Computed values

PbSn2Se2Te [P3m1, trigonal], (11-20) surface plane, film thickness 4.3 Å; DFT (r2SCAN); E_surf 0.16 J/m2